Computed values

1. Cs2TeO4 in Pnma: DFT-HSE06 calculated min. direct gap 4.99 eV
2. tetragonal AlAg2BSe4 in I-4: r²SCAN+rVV10 mean atomic volume 22 Å³/atom
3. Hf3Ni2Ge3 in Cmcm: r²SCAN+rVV10 formation energy per atom -0.8 eV/atom
4. Yb3InN in Pm-3m: DFT-r2SCAN mean atomic volume 22 Å³/atom